First-principles data

The initial uptake of dicarbonyl(methylcyclopentadienyl)(nitrosyl)molybdenum with no inhibitor on bare Mo(110) versus hydroxylated monoclinic ZrO2(-111), with 4.5 bridging OH per nm² (at 10 Pa precursor) was studied in transition-state theory on rev-vdW-DF2//r²SCAN+rVV10 (no better than guessing on published processes) (remark: this method missed its lab check on sticking probabilities; first steps on ideal surfaces, not a film's selectivity; this approach missed its lab check on selectivity; uptake on Mo(110) may be too high), where its log10 of the uptake rate ratio of Mo(110) to ZrO2 at 150 °C equals 8.1, its log10 of the uptake rate ratio of Mo(110) to ZrO2 at 250 °C equals 7.7 and its log10 of the uptake rate ratio of Mo(110) to ZrO2 at 350 °C equals 7.4.